DFT results

Q: What does HSE give for the point defect Pd_Ti in rutile (TiO2) (charge +1, spin 1/2, about C1 symmetry, nucleus: Ti with 6 O at 1.82 to 2.19 Å, 2.19 Å from the atom with the most spin) (remark: not checked against measurements; a lower, rearranged state exists)?
A: The e²qQ/h of ⁴⁷Ti is -19.8 MHz and the ηQ is 0.83.